DFT results

We ran AM05 on ordered InSb0.75P0.25 (space group #215) and found that its mean atomic volume is 32.4 Å^3/atom.
We ran PBE on Sr2HfSnO6 (space group #123) and found that its formation energy per atom is -2.79 eV atom⁻¹.